{"compound": "reaction H2O* + O* → 2 OH* on Al/Cu-terminated θ-CuAl2(101)", "method": "harmonic transition-state theory on optB88-vdW//rev-vdW-DF2", "remark": "the same calculation in rev-vdW-DF2 missed its lab check on barriers", "log10 of the forward rate coefficient in s⁻¹ per surface site at 200 °C, for unit coverages of the reactants": 11.4, "log10 of the forward rate coefficient in s⁻¹ per surface site at 300 °C, for unit coverages of the reactants": 11.5, "log10 of the forward rate coefficient in s⁻¹ per surface site at 400 °C, for unit coverages of the reactants": 11.5, "log10 of the reverse rate constant in s⁻¹ at 300 °C, per site at unit coverages": 10.2}
{"compound": "SiBr2I* dissociation to SiBr2* and I* on C54-phase TiSi2(131) with mixed Si/Ti termination (indexed with a < b < c)", "method": "harmonic transition-state theory on r2SCAN+rVV10//rev-vdW-DF2", "remark": "the same calculation in rev-vdW-DF2 missed its lab check on barriers; a reactant or product has no intact minimum", "log10 of the rate constant of the forward reaction in s⁻¹ at 200 °C": 12.0, "log10 of the rate constant of the forward reaction in s⁻¹ at 300 °C": 12.1, "log10 of the rate constant of the forward reaction in s⁻¹ at 400 °C": 12.1}
{"compound": "fragmentation of surface-bound Ni(CH3C(CH2)CH3) into adsorbed atomic nickel and adsorbed CH3C(CH2)CH3 on the aluminum-terminated NiAl(100) facet", "method": "harmonic transition-state theory on rev-vdW-DF2", "remark": "this method missed its lab check on barriers; the barrier may be too low, as DFT didn't follow the whole path", "log10 of the rate constant of the forward reaction in s⁻¹ at 200 °C": 4.6, "log10 of the rate constant of the forward reaction in s⁻¹ at 300 °C": 6.0, "log10 of the rate constant of the forward reaction in s⁻¹ at 400 °C": 6.9, "log10 of the reverse rate constant in s⁻¹ at 300 °C, per site at unit coverages": 5.8}
{"compound": "(CH3)2NNH2* decomposition to CH3N(CH2)NH2* + H* over Rh(111) in the presence of coadsorbed ethylcyclopentadienyl (EtCp) at 1.9 nm⁻²", "system": "simulation cell of 1.57 nm² in the surface plane", "method": "harmonic transition-state theory on r2SCAN+rVV10//rev-vdW-DF2", "remark": "the same calculation in rev-vdW-DF2 missed its lab check on clean surfaces' barriers; the slab's lower magnetic state isn't used; may be too fast, as any rise to the separated fragments isn't counted", "log10 of the rate constant of the forward reaction in s⁻¹ at 200 °C": 6.7, "log10 of the rate constant of the forward reaction in s⁻¹ at 300 °C": 7.8, "log10 of the rate constant of the forward reaction in s⁻¹ at 400 °C": 8.6}
{"compound": "MoO2Br2* → MoOBr2* + O* on Mo(110) already carrying 23.2 × 10¹⁴ B adatoms/cm²", "system": "simulation cell of 1.12 nm² in the surface plane", "method": "harmonic transition-state theory on r2SCAN+rVV10//rev-vdW-DF2", "remark": "the same calculation in rev-vdW-DF2 missed its lab check on clean surfaces' barriers; a ligand has nearly left the adsorbed molecule; may be too fast, as any rise to the separated fragments isn't counted", "log10 of the rate constant of the forward reaction in s⁻¹ at 200 °C": 9.2, "log10 of the rate constant of the forward reaction in s⁻¹ at 300 °C": 9.8, "log10 of the rate constant of the forward reaction in s⁻¹ at 400 °C": 10.2}
{"compound": "SiF2I2(a) → SiFI2(a) + F(a) on CoSi2(110)-Co/Si", "method": "harmonic transition-state theory on r2SCAN+rVV10//rev-vdW-DF2", "remark": "the same calculation in rev-vdW-DF2 missed its lab check on barriers; the path may rise further; only an estimate, as no saddle converged", "log10 of the rate constant of the forward reaction in s⁻¹ at 200 °C": 12.1, "log10 of the rate constant of the forward reaction in s⁻¹ at 300 °C": 12.1, "log10 of the rate constant of the forward reaction in s⁻¹ at 400 °C": 12.1, "log10 of the reverse rate constant in s⁻¹ at 300 °C, per site at unit coverages": 4.0, "log10 of the reactive uptake coefficient per gas-surface collision at T = 300 °C": 0.0}
{"compound": "the reaction Ru(tmm)(CO)3* → Ru(tmm)(CO)2* + CO* on Ru(0001) precovered with 7.5 CO per nm²", "system": "1.59 nm² cell, tmm: trimethylenemethane", "method": "harmonic transition-state theory on optB88-vdW//rev-vdW-DF2", "remark": "the same calculation in rev-vdW-DF2 missed its lab check on clean surfaces' barriers; an earlier saddle may be higher; may be too fast, as any rise to the separated fragments isn't counted", "log10 of the rate constant of the forward reaction in s⁻¹ at 200 °C": 12.2, "log10 of the rate constant of the forward reaction in s⁻¹ at 300 °C": 12.4, "log10 of the rate constant of the forward reaction in s⁻¹ at 400 °C": 12.5, "log10 of the reactive sticking probability at 300 °C, assuming no blocking by the layer": 0.0}
{"compound": "N2* dissociation into 2 N* on the Al/Ru-terminated RuAl(110) surface", "method": "harmonic transition-state theory on r2SCAN+rVV10//rev-vdW-DF2", "remark": "the same calculation in rev-vdW-DF2 missed its lab check on barriers; the slab's lower magnetic state isn't used", "log10 of the rate constant of the forward reaction in s⁻¹ at 200 °C": -7.2, "log10 of the rate constant of the forward reaction in s⁻¹ at 300 °C": -3.9, "log10 of the rate constant of the forward reaction in s⁻¹ at 400 °C": -1.6, "log10 of the reverse rate constant in s⁻¹ at 300 °C, per site at unit coverages": -12.8, "log10 of the reactive uptake coefficient per gas-surface collision at T = 300 °C": -10.9}
{"compound": "reaction Ti(N(CH3)2)Cl* → Ti(N(CH3)2)* + Cl* on Si/Ti-terminated Ti5Si3(0001)", "method": "harmonic transition-state theory on optB88-vdW//rev-vdW-DF2", "remark": "the same calculation in rev-vdW-DF2 missed its lab check on barriers; the program warned about an electronic state", "log10 of the rate constant of the forward reaction in s⁻¹ at 200 °C": 8.3, "log10 of the rate constant of the forward reaction in s⁻¹ at 300 °C": 9.1, "log10 of the rate constant of the forward reaction in s⁻¹ at 400 °C": 9.6, "log10 of the reverse rate constant in s⁻¹ at 300 °C, per site at unit coverages": 6.7}
{"compound": "splitting of surface-bound RhCl(CO)2 into surface-bound Rh(CO)2 and Cl on the Al/Rh-terminated (110) face of RhAl already carrying 4.0 C2H5 adsorbates per square nanometer", "system": "simulation cell of 1.01 nm² in the surface plane", "method": "harmonic transition-state theory on RPBE//rev-vdW-DF2", "remark": "may be too fast, as any rise to the separated fragments isn't counted", "log10 of the rate constant of the forward reaction in s⁻¹ at 200 °C": 12.1, "log10 of the rate constant of the forward reaction in s⁻¹ at 300 °C": 12.2, "log10 of the rate constant of the forward reaction in s⁻¹ at 400 °C": 12.3, "log10 of the reactive sticking probability at 300 °C, assuming no blocking by the layer": 0.0}
{"compound": "the reaction Si3H8* → SiH3SiHSiH3* + H* on Ru/Si-terminated CsCl-type RuSi(110) precovered with 6.2 CO per nm²", "system": "0.97 nm² cell", "method": "harmonic transition-state theory on rev-vdW-DF2", "remark": "this method missed its lab check on clean surfaces' barriers; it may split as it lands; the barrier may be too high, as the path starts above the reactants' lowest state", "log10 of the rate constant of the forward reaction in s⁻¹ at 200 °C": 4.1, "log10 of the rate constant of the forward reaction in s⁻¹ at 300 °C": 5.7, "log10 of the rate constant of the forward reaction in s⁻¹ at 400 °C": 6.8}
{"compound": "TaCl5(ads) → TaCl4(ads) + Cl(ads) on Al3Ta(110) (Al termination, H precoverage 17.2 nm⁻²)", "system": "simulation cell of 1.4 nm² in the surface plane", "method": "harmonic transition-state theory on optB88-vdW//rev-vdW-DF2", "remark": "the same calculation in rev-vdW-DF2 missed its lab check on clean surfaces' barriers; the surface itself rearranges; it may split as it lands; the search may have missed a lower arrangement of the layer; may include a further rebuilding of the surface; may be too fast, as any rise to the separated fragments isn't counted", "log10 of the rate constant of the forward reaction in s⁻¹ at 200 °C": 10.9, "log10 of the rate constant of the forward reaction in s⁻¹ at 300 °C": 11.1, "log10 of the rate constant of the forward reaction in s⁻¹ at 400 °C": 11.2}
{"compound": "SiCl2I* dissociation into SiCl2* + I* on ScSi(010) (Sc/Si termination, c < a < b setting)", "method": "harmonic transition-state theory on r2SCAN+rVV10//rev-vdW-DF2", "remark": "the same calculation in rev-vdW-DF2 missed its lab check on barriers; further bonds break past the saddle", "log10 of the rate constant of the forward reaction in s⁻¹ at 200 °C": 11.0, "log10 of the rate constant of the forward reaction in s⁻¹ at 300 °C": 11.2, "log10 of the rate constant of the forward reaction in s⁻¹ at 400 °C": 11.4, "log10 of the reverse rate constant in s⁻¹ at 300 °C, per site at unit coverages": 0.1}
{"compound": "reaction Hf(CpH)Cl* → HfCl* + CpH* on Hf/N-terminated HfN(100)", "method": "harmonic transition-state theory on rev-vdW-DF2", "remark": "this method missed its lab check on barriers; DFT didn't follow the whole path", "log10 of the rate constant of the forward reaction in s⁻¹ at 200 °C": -2.6, "log10 of the rate constant of the forward reaction in s⁻¹ at 300 °C": 0.1, "log10 of the rate constant of the forward reaction in s⁻¹ at 400 °C": 2.0, "log10 of the reverse rate constant in s⁻¹ at 300 °C, per site at unit coverages": 9.7}
{"compound": "Ni(CH2CHCH2)2* → Ni(CH2CHCH2)(CH2CCH2)* + H* step on Ni-terminated δ-Ni2Si(100), indexed with b < a < c, at an I precoverage of 4.8 nm⁻²", "system": "simulation cell of 1.05 nm² in the surface plane", "method": "harmonic transition-state theory on rev-vdW-DF2", "remark": "this method missed its lab check on clean surfaces' barriers; close to its periodic image, so may depend on the cell's size; the barrier may be too high, as the path starts above the reactants' lowest state; the layer rearranges into a higher form than its reference, and a lower one may exist; may be too fast, as any rise to the separated fragments isn't counted", "log10 of the rate constant of the forward reaction in s⁻¹ at 200 °C": -2.0, "log10 of the rate constant of the forward reaction in s⁻¹ at 300 °C": 0.5, "log10 of the rate constant of the forward reaction in s⁻¹ at 400 °C": 2.3}
{"compound": "the reaction Mo(NH2)(PF3)3* → Mo(NH2)(PF3)2* + PF3* on Mo/N-terminated β-Mo2N(001)", "method": "harmonic transition-state theory on RPBE//rev-vdW-DF2", "remark": "further bonds break past the saddle", "log10 of the rate constant of the forward reaction in s⁻¹ at 200 °C": -2.2, "log10 of the rate constant of the forward reaction in s⁻¹ at 300 °C": 0.3, "log10 of the rate constant of the forward reaction in s⁻¹ at 400 °C": 2.1, "log10 of the reverse rate constant in s⁻¹ at 300 °C, per site at unit coverages": 5.7}
{"compound": "the reaction CH3C(CH2)OH* → CH3C(CH)OH* + H* on Al/Cu-terminated η2-CuAl(001) (axes b < c < a)", "method": "harmonic transition-state theory on RPBE//rev-vdW-DF2", "log10 of the rate constant of the forward reaction in s⁻¹ at 200 °C": 0.6, "log10 of the rate constant of the forward reaction in s⁻¹ at 300 °C": 2.9, "log10 of the rate constant of the forward reaction in s⁻¹ at 400 °C": 4.6, "log10 of the reverse rate constant in s⁻¹ at 300 °C, per site at unit coverages": 5.4, "log10 of the reactive uptake coefficient per gas-surface collision at T = 300 °C": -8.8}
{"compound": "step Ir(acac)(CO)2* → Ir(acac)(CO)* + CO* on an Ir(211) slab carrying 6.6 preadsorbed CH3 per nm²", "system": "1.82 nm² cell, acac: acetylacetonate", "method": "harmonic transition-state theory on RPBE//rev-vdW-DF2", "remark": "may be too fast, as any rise to the separated fragments isn't counted; the reactant is unbound in this method, so this means little", "log10 of the rate constant of the forward reaction in s⁻¹ at 200 °C": 11.8, "log10 of the rate constant of the forward reaction in s⁻¹ at 300 °C": 12.0, "log10 of the rate constant of the forward reaction in s⁻¹ at 400 °C": 12.1}
{"compound": "surface reaction TaI(a) → Ta(a) + I(a) over Si-terminated TaSi2(10-12) precovered by Si at 15.7 per nm²", "system": "simulation cell of 1.53 nm² in the surface plane", "method": "harmonic transition-state theory on r2SCAN+rVV10//rev-vdW-DF2", "remark": "the same calculation in rev-vdW-DF2 missed its lab check on clean surfaces' barriers; the surface itself rearranges; the layer rearranges into a lower form than its reference; counts from the reactant's rearranged layer; the top may be too high, as its layer is in a higher form than the reactant's; the layer is metastable", "log10 of the rate constant of the forward reaction in s⁻¹ at 200 °C": 1.6, "log10 of the rate constant of the forward reaction in s⁻¹ at 300 °C": 3.4, "log10 of the rate constant of the forward reaction in s⁻¹ at 400 °C": 4.7}
{"compound": "elementary reaction WOCl4* → WOCl3* + Cl* on Si-terminated WSi2(112) (tetragonal phase) at a preadsorbed Si coverage of 14.5 nm⁻²", "system": "simulation cell of 1.24 nm² in the surface plane", "method": "harmonic transition-state theory on optB88-vdW//rev-vdW-DF2", "remark": "the same calculation in rev-vdW-DF2 missed its lab check on clean surfaces' barriers; the surface itself rearranges; the layer rearranges into a lower form than its reference; the search may have missed a lower arrangement of the layer; the barrier may be too low, as DFT didn't follow the whole path", "log10 of the rate constant of the forward reaction in s⁻¹ at 200 °C": 12.1, "log10 of the rate constant of the forward reaction in s⁻¹ at 300 °C": 12.2, "log10 of the rate constant of the forward reaction in s⁻¹ at 400 °C": 12.2, "log10 of the reverse rate constant in s⁻¹ at 300 °C, per site at unit coverages": -0.7, "log10 of the reactive uptake coefficient per gas-surface collision at T = 300 °C": 0.0}
{"compound": "ligand dissociation Ni(acac)* → Ni* + acac* on the Ni/Si termination of NiSi(111)", "system": "acac: acetylacetonate", "method": "harmonic transition-state theory on RPBE//rev-vdW-DF2", "remark": "no saddle was found on the path", "log10 of the rate constant of the forward reaction in s⁻¹ at 200 °C": 12.4, "log10 of the rate constant of the forward reaction in s⁻¹ at 300 °C": 12.6, "log10 of the rate constant of the forward reaction in s⁻¹ at 400 °C": 12.8, "log10 of the reverse rate constant in s⁻¹ at 300 °C, per site at unit coverages": 11.2}
{"compound": "dissociation of adsorbed Rh(CH2CHCH2)(CO)2 into adsorbed Rh(CH2CHCH)(CO)2 and adsorbed H on the Si-terminated (011) surface of MnP-type RhSi (b < a < c setting) precovered with 7.6 I per nm²", "system": "simulation cell of 1.58 nm² in the surface plane", "method": "harmonic transition-state theory on RPBE//rev-vdW-DF2", "remark": "an adsorbed state may be short-lived; the layer rearranges into a higher form than its reference, and a lower one may exist; only an estimate, as no saddle converged; may be too fast, as any rise to the separated fragments isn't counted; the reactant is unbound in this method, so this means little", "log10 of the rate constant of the forward reaction in s⁻¹ at 200 °C": -39.7, "log10 of the rate constant of the forward reaction in s⁻¹ at 300 °C": -31.1, "log10 of the rate constant of the forward reaction in s⁻¹ at 400 °C": -25.1}
{"compound": "ZrBr* dissociation into Zr* and Br* on the Si-terminated ZrSi2 (021) slab, axes labelled so that c < a < b", "method": "harmonic transition-state theory on rev-vdW-DF2", "remark": "this method missed its lab check on barriers", "log10 of the rate constant of the forward reaction in s⁻¹ at 200 °C": 0.6, "log10 of the rate constant of the forward reaction in s⁻¹ at 300 °C": 2.6, "log10 of the rate constant of the forward reaction in s⁻¹ at 400 °C": 4.1, "log10 of the reverse rate constant in s⁻¹ at 300 °C, per site at unit coverages": 8.0}
{"compound": "reaction Sc(Me-amd)Cp2* → ScCp2* + Me-amd* on Al/Sc-terminated Al3Sc(111) precovered with 6.9 CH3 per nm²", "system": "2.03 nm² cell, Me-amd: N,N'-dimethylacetamidinate", "method": "harmonic transition-state theory on optB88-vdW//rev-vdW-DF2", "remark": "the same calculation in rev-vdW-DF2 missed its lab check on clean surfaces' barriers; the layer rearranges into a higher form than its reference, and a lower one may exist; DFT didn't follow the whole path; may be too fast, as any rise to the separated fragments isn't counted", "log10 of the rate constant of the forward reaction in s⁻¹ at 200 °C": -18.9, "log10 of the rate constant of the forward reaction in s⁻¹ at 300 °C": -13.8, "log10 of the rate constant of the forward reaction in s⁻¹ at 400 °C": -10.2, "log10 of the reactive sticking probability at 300 °C, assuming no blocking by the layer": -25.0}
{"compound": "reaction AlH(MeCp)* → AlH* + (MeCp)* on Al-terminated D023-ZrAl3(110)", "method": "harmonic transition-state theory on RPBE//rev-vdW-DF2", "log10 of the rate constant of the forward reaction in s⁻¹ at 200 °C": 7.7, "log10 of the rate constant of the forward reaction in s⁻¹ at 300 °C": 8.6, "log10 of the rate constant of the forward reaction in s⁻¹ at 400 °C": 9.3, "log10 of the reverse rate constant in s⁻¹ at 300 °C, per site at unit coverages": 9.3}
{"compound": "step SiI2CH3* → CH3* + SiI2* on the tetragonal polymorph of MoSi2, (110) facet, Mo/Si-terminated", "method": "harmonic transition-state theory on optB88-vdW//rev-vdW-DF2", "remark": "the same calculation in rev-vdW-DF2 missed its lab check on barriers", "log10 of the rate constant of the forward reaction in s⁻¹ at 200 °C": -8.0, "log10 of the rate constant of the forward reaction in s⁻¹ at 300 °C": -4.4, "log10 of the rate constant of the forward reaction in s⁻¹ at 400 °C": -1.9, "log10 of the reverse rate constant in s⁻¹ at 300 °C, per site at unit coverages": 2.6}
{"compound": "reaction Me-amd* + HI* → HMe-amd* + I* on Cu(111)", "system": "HMe-amd: N,N'-dimethylacetamidine, Me-amd: N,N'-dimethylacetamidinate", "method": "harmonic transition-state theory on RPBE//rev-vdW-DF2", "remark": "no saddle, as the path falls straight to the products", "log10 of the forward rate coefficient in s⁻¹ per surface site at 200 °C, for unit coverages of the reactants": 10.8, "log10 of the forward rate coefficient in s⁻¹ per surface site at 300 °C, for unit coverages of the reactants": 11.1, "log10 of the forward rate coefficient in s⁻¹ per surface site at 400 °C, for unit coverages of the reactants": 11.3, "log10 of the reverse rate constant in s⁻¹ at 300 °C, per site at unit coverages": -1.6}
{"compound": "CO2(ads) → CO(ads) + O(ads) on Al-terminated Ni2Al3(10-11)", "method": "harmonic transition-state theory on RPBE//rev-vdW-DF2", "log10 of the rate constant of the forward reaction in s⁻¹ at 200 °C": 5.2, "log10 of the rate constant of the forward reaction in s⁻¹ at 300 °C": 6.6, "log10 of the rate constant of the forward reaction in s⁻¹ at 400 °C": 7.6, "log10 of the reverse rate constant in s⁻¹ at 300 °C, per site at unit coverages": 0.7, "log10 of the reactive uptake coefficient per gas-surface collision at T = 300 °C": -0.2}
{"compound": "reaction CO* → C* + O* on Al/Co-terminated CoAl(110) precovered with 6.6 AlCl per nm²", "system": "simulation cell of 0.91 nm² in the surface plane", "method": "harmonic transition-state theory on optB88-vdW//rev-vdW-DF2", "remark": "the same calculation in rev-vdW-DF2 missed its lab check on clean surfaces' barriers", "log10 of the rate constant of the forward reaction in s⁻¹ at 200 °C": -10.2, "log10 of the rate constant of the forward reaction in s⁻¹ at 300 °C": -6.4, "log10 of the rate constant of the forward reaction in s⁻¹ at 400 °C": -3.7, "log10 of the reverse rate constant in s⁻¹ at 300 °C, per site at unit coverages": -1.0}
{"compound": "the reaction SiHBr2* → SiBr2* + H* on W(110)", "method": "harmonic transition-state theory on r2SCAN+rVV10//rev-vdW-DF2", "remark": "the same calculation in rev-vdW-DF2 missed its lab check on barriers; a reactant or product has no intact minimum; further bonds break past the saddle", "log10 of the rate constant of the forward reaction in s⁻¹ at 200 °C": 12.7, "log10 of the rate constant of the forward reaction in s⁻¹ at 300 °C": 12.8, "log10 of the rate constant of the forward reaction in s⁻¹ at 400 °C": 13.0}
{"compound": "the reaction SiC(CH3)(NCH3)2* → Me-amd* + Si* on Ni(111)", "system": "Me-amd: N,N'-dimethylacetamidinate", "method": "harmonic transition-state theory on rev-vdW-DF2", "remark": "this method missed its lab check on barriers; the saddle has no imaginary mode on a rigid slab", "log10 of the rate constant of the forward reaction in s⁻¹ at 200 °C": 12.1, "log10 of the rate constant of the forward reaction in s⁻¹ at 300 °C": 12.2, "log10 of the rate constant of the forward reaction in s⁻¹ at 400 °C": 12.3, "log10 of the reverse rate constant in s⁻¹ at 300 °C, per site at unit coverages": -2.5}
{"compound": "reaction Co(Me-amd)2* → Co(CH3NC(CH3)NCH2)(Me-amd)* + H* on Co/Si-terminated CoSi(100) precovered with 20.5 Co per nm²", "system": "1.56 nm² cell, Me-amd: N,N'-dimethylacetamidinate", "method": "harmonic transition-state theory on RPBE//rev-vdW-DF2", "remark": "may include the slab's own magnetism; may be too fast, as any rise to the separated fragments isn't counted", "log10 of the rate constant of the forward reaction in s⁻¹ at 200 °C": 2.3, "log10 of the rate constant of the forward reaction in s⁻¹ at 300 °C": 4.1, "log10 of the rate constant of the forward reaction in s⁻¹ at 400 °C": 5.3, "log10 of the reactive uptake coefficient per gas-surface collision at T = 300 °C": 0.0}